Simulation summary

## tetragonal NbO₆ScSr₂ [I4/mmm, No. 139]
PBEsol results
ΔEf: -3.21 eV/atom

## orthorhombic O₆SnTi₂ [C222, No. 21]
r²SCAN results
remark: doubtful: it includes the strain energy of another functional's geometry
ΔEf: -2.61 eV/atom

## orthorhombic BiGa₄Sb₃ [Pmm2, No. 25]
MACE-MPA-0 (machine-learned potential) results
ΔEf: -0.12 eV/atom

## CoAg2Al [P3m1], spins ferromagnetic
LDA results
remark: doubtful: it includes the strain energy of another functional's geometry
ΔEf: 0.07 eV/atom